Simulation summary

HgBi2 (P-3m1) by r2SCAN meta-GGA -> calculated density 10.07 g cm⁻³, energy above the convex hull of competing phases 54 meV/atom, cohesive energy per atom 1.61 eV/atom, electronic DOS g(EF) 0.24 per eV per atom